Calculated properties

Q: What does CCSD(T)//PBE0-D3(BJ) give for the gas-phase reaction Ta(CH3)3Cl2 → Ta(CH2)(CH3)Cl2 + CH4 (remark: not checked against measurements)?
A: The reaction enthalpy at 298 K is 47.9 kJ/mol.

Task: estimate the HSE06 (partly with r2SCAN force constants) + T-matrix and Boltzmann transport result for In on Hf's site in monoclinic HfO2 [P21/c] (charge -1, no free-carrier scattering, averaged over directions) (remark: the same calculation in r2SCAN missed its lab check on dopants that give free carriers; the defect's scattering is probably a little low; the host's anharmonic force constants fit less well than usual).
Answer: critical defect density nc for a 10% loss of lattice thermal conductivity (LTC) at 300 K 2.3e+20 cm⁻³

Task: estimate the a collision-limit estimate on ωB97M(2)//PBE0-D3(BJ) result for the gas-phase reaction AlEt3(AsH3) → AlEt3 + AsH3 (remark: not checked against measurements; at the collision or kT/h limit).
Answer: upper-bound log10 k(p→∞) at 200 °C, with k in s⁻¹ 13.0

Q: What does r2SCAN+rVV10 give for the reaction O-H* + HfCp2Cl2 → O-Hf(C5H5)2Cl* + HCl (HfCp2Cl2 = dichlorobis(cyclopentadienyl)hafnium) at a full inhibitor layer of acetic acid (bound by AcOH + OH* → C2H3O2* + H2O; 3.4 per nm²) on a-SiO2 (4.1 OH/nm²) (A = 1.45 nm² per cell) (remark: not checked against measurements; a spectator ligand has slipped on or left its metal; one patch of a glass that a learned potential made; the slab has a lower form)?
A: The reaction energy from the separated reactants to the adsorbed products is 0.91 eV and the reaction energy from the separated reactants to the separated products is 1.29 eV.